Crystal, Symmetry, System, Functional, Result
rhombohedral nickel gallium antimonide (NiGaSb), No. 166, -, PET-OMat-S (machine-learned potential), Voigt–Reuss–Hill shear modulus 21.57 GPa; Young's modulus (Voigt–Reuss–Hill average) 59.86 GPa; C11 123.7 GPa; C12 75.96 GPa; C13 76.12 GPa; C33 99.45 GPa
triclinic zinc tantalum vanadium oxide (ZnTaVO6), No. 1, -, RS-DDH, calculated E_gap 5.0 eV
tetragonal ordered Ga0.2In0.8N, No. 87, -, SevenNet-l3i5 (machine-learned potential), mean atomic volume 12 A^3/atom
monoclinic ZrSe2Br2, No. 12, -, vdW-DF-C09, mean atomic volume 26 A^3/atom
trigonal GeSi2, No. 156, -, SCAN+rVV10, "calculated direct gap E_g,dir 1.132 eV"
tetragonal ordered K0.5Rb0.5HF2, No. 97, at 2 GPa, PBE0, mean atomic volume 14 A^3/atom
CsAgTe, P-6m2, -, HSE06, mean atomic volume 38 A^3/atom
rhombohedral Ti2CO, No. 160, -, LDA, mean atomic volume 10 A^3/atom